Simulation summary

crystal; case; functional; remark; mean C-Ti bond length to the surface [angstrom]; average Bader partial charge of the largest surface-bound fragment of a molecule [e]; difference in cell dipole moment, inhibited minus uninhibited surface (positive if its positive end points outward) [e Å]
clean (100) surface of TiN; full inhibitor layer of 1,3-diisopropylimidazol-2-ylidene (bound by IiPr → C9H15N2* + ½ H2), 1.78 nm² supercell, coverage of 1.7 molecules/nm²; r²SCAN+rVV10; its electronic state is in doubt; 2.30; -0.62; 0.67